Calculated properties

Crystal	System	Method	Remark	Stable charge with the Fermi level at the VBM of In0.5Ga0.5As [e]	Stable charge with the Fermi level at the CBM of In0.5Ga0.5As [e]
As dangling bond (backed by one As, one Ga and one In) with added F near the interface of Al2O3 on As-terminated In0.5Ga0.5As(001)	1.3 Å into In0.5Ga0.5As from its As-terminated (001) underside, which forms interface 2 with Al2O3	TASK	one site in one model; shallow levels aren't counted; a lower structure may be missing; the passivant doesn't stay bonded at the defect; the defect moves or rebonds away from this site	-1	-2